Calculated properties

stibnite (antimony trisulfide), +2% uniaxial strain along [001] by r2SCAN+D3(BJ) → strain energy Es 1.038 meV per atom, axial stress under uniaxial loading (tensile positive) 0.645 GPa
NbCoNiAl (F-43m), at 6 GPa by HSE → magnetization M 0.6 μB/atom
KRhS2 (P-3m1) by r²SCAN → orientationally averaged effective hole mass (harmonic average) 1.336 m0
AlBN2 (Cm), at 3 GPa by r2SCAN+rVV10 → a-axis length 5.593 Å, lattice parameter b 2.702 Å, unit cell dimension c 4.798 Å, mass density 3.101 g/cm³, mean nearest-neighbour distance 1.579 Å, shortest N–neighbor distance in the first coordination shell 1.492 Å
Cs2NaAsBrCl5 (I4mm) by r²SCAN (remark: doubtful) → orientationally averaged effective hole mass (harmonic average) 2.261 m0
Mg2Pd3Si (R-3m) by WC → mean atomic volume 16 Å³ per atom
BeCu2Br4 (I-42m) by M06-SX → calculated band gap 4.0 eV
Co4AlIn2Ge (Pmmm), +1.5% biaxial strain in the (001) plane by r2SCAN+rVV10 → magnetization M 0.4 μB/atom
barium telluride (Pm-3m), -0.5% biaxial strain in the (001) plane by HSE → calculated smallest valence-to-conduction band gap at the same k-point 1.698 eV
FeNi3Al4 (P4/mmm) by GGA-PBEsol (remark: without LO-TO splitting) → maximum zone-center phonon frequency (no LO-TO splitting) 371 cm-1
LaNiGa3 (I4mm) by r²SCAN → a-axis length 4.279 Å, unit cell dimension c 10.23 Å, mass density 7.213 g/cm³, mean nearest-neighbour distance 2.539 Å
HgTlF6 (P-1) by HSE06+D3(BJ) → formation enthalpy -1.4 eV/atom
CoCu4Sn (F-43m) by r²SCAN (remark: not the ground state; doubtful) → maximum local spin moment 1.931 μB
Ba2P (I4/mmm) by r²SCAN (remark: without LO-TO splitting) → maximum zone-center phonon frequency (no LO-TO splitting) 222 cm-1
TaNi2Si2 (I4/mmm), on the lattice of HfNi2Si2 by rev-vdW-DF2+SOC → average DOS within approximately ±0.2 eV of the Fermi level 0.452 states/eV per atom
In2Ga2SSe3 (Pm) by r2SCAN+D3(BJ) → a-axis length 6.664 Å, lattice parameter b 3.818 Å, unit cell dimension c 8.521 Å, mass density 5.057 g/cm³, mean nearest-neighbour distance 2.459 Å, angle β between the conventional lattice vectors a and c 104.9 °
Sc2PN (P4/mmm) by MS-PBEl → average DOS within approximately ±0.2 eV of the Fermi level 0.062 states/eV per atom
NaSrP (F-43m) by GGA-PBEsol → formation enthalpy -0.8 eV/atom
ScRhNi2 (P4/mmm) by HSE (remark: doubtful: it relaxed to a cell whose proportions differ from the given one's by over 8%) → lowest optical-branch frequency at the BZ center (negative for an imaginary mode) 152.9 cm-1
Fr6H2BrCl3 (Cm), +3% biaxial strain in the (100) plane by PET-MAD-S 1.6 (machine-learned potential) → mean atomic volume 42 Å³ per atom
Ti4Co3Cu (Pmmm) by EAM (force field) → mean atomic volume 14 Å³ per atom
Mg2SiGeAs4 (I-4) by GGA-PBEsol → formation enthalpy -0.3 eV/atom
RbMgBiBr6 (P312) by r²SCAN (remark: doubtful) → orientationally averaged effective hole mass (harmonic average) 7.810 m0
ordered Sn0.25Si0.25Ge0.5 (P-4m2) by HSEsol → calculated smallest valence-to-conduction band gap at the same k-point 0.658 eV
CdHgZn2S4 (Cm), +1.5% uniaxial strain along [010] by GGA-PBEsol → calculated smallest valence-to-conduction band gap at the same k-point 0.948 eV
Cd3HgTl4Cl4 (I-42m), +2.4% biaxial strain in the (001) plane by HSE (remark: doubtful) → average DOS within approximately ±0.4 eV of the Fermi level 0.083 states/eV per atom
BaCd2Sb (P4mm) by AM05 → basal-plane ρλ 26.96 10⁻¹⁶ Ω m², ρλ product along [001] 29.34 10⁻¹⁶ Ω m²
BaLuO6Cl (P312) by r²SCAN → calculated band gap 1.7 eV
Hf4AgZn (P4/mmm) by MACE-MPA-0 (machine-learned potential) → single-crystal elastic constant C44 82.42 GPa, Hill-averaged Poisson ratio 0.312, longitudinal sound velocity vl (polycrystalline) 3.883 km s⁻¹, transverse sound velocity vt of the polycrystalline aggregate 2.028 km s⁻¹, Debye temperature from elastic constants 248.4 K
Mo2NiSi2 (P4/mbm) by WC → calculated band gap 0.0 eV
SrFe2F6 (P-31m) by r²SCAN → formation enthalpy -2.9 eV/atom
ordered Al0.25Ga0.75P (Amm2) by GGA-PBEsol → ⟨ε∞⟩ 9.550, directionally averaged long-wavelength refractive index 3.090